First-principles data

1. tetragonal ZrOS (P4/nmm), -1% uniaxial strain along [110]: PBEsol a-axis length 3.556 Å, c 6.347 Å, mass density 5.765 g/cm^3, avg. NN distance rNN 2.357 Å, shortest O–X distance (X in the first shell) 2.173 Å, maximum first-shell O–neighbour separation r_max 2.173 Å [measured: unstrained ZrOS (cubic, P213): density 4.87 g/cm³]
2. WMo3Te8 (Imm2), at 3 GPa: r2SCAN+rVV10 a-axis length 3.501 Å, b lattice parameter 27.33 Å, c 6.063 Å, mass density 8.546 g/cm^3, avg. NN distance rNN 2.708 Å, shortest W–X distance (X in the first shell) 2.709 Å
3. portlandite (CaH₂O₂), (0001) in-plane biaxial strain of +3%: PBE+D3(BJ) a-axis length 3.696 Å, c 4.678 Å, mass density 2.224 g/cm^3, avg. NN distance rNN 1.260 Å, shortest H–X distance (X in the first shell) 0.974 Å, maximum first-shell H–neighbour separation r_max 0.974 Å [measured: unstrained CaH2O2 (CdI2 type, P-3m1): a = 3.6, c = 4.9 Å; unstrained CaH2O2 (portlandite, P-3m1): density 2.24 g/cm³]
4. WTiRu₂O₈ (P2/m), -1.5% uniaxial deformation along [001]: r2SCAN a-axis length 4.796 Å, b lattice parameter 2.870 Å, c 9.345 Å, mass density 7.253 g/cm^3, avg. NN distance rNN 1.945 Å, shortest Ti–X distance (X in the first shell) 1.928 Å